OH-terminated α-cristobalite SiO2(101) with 4.9 single Si-OH groups per nm², band of the C-O stretch of O bonded to C and Hf (mixed with the Si-O stretch of O bonded to Hf and Si; the lower in wavenumber of 2 such; one mode per cell) at the reacting site after the step O-HfCl3* + iPrOH → O-HfCl2(OiPr)* + HCl (earlier: HfCl4 binds at O-H and loses Cl as HCl), 1.6 nm² per periodic cell; PBEsol (remark: another conformer than in r2SCAN+rVV10; the product may have lower forms); average interatomic distance in the bonds that stretch: 1.415 Å
clean Si(001)-2×1, band of the Si-As stretch of AsH2 bonded to Si (mixed with the motion of the slab's own bonds; one mode per cell) at the reacting site after the step AsH3(g) → AsH2* + H* (at the two atoms of one dimer (bare Si and bare Sn)), 2.4 nm² cell; PBEsol (remark: the product may have lower forms); average interatomic distance in the bonds that stretch: 2.383 Å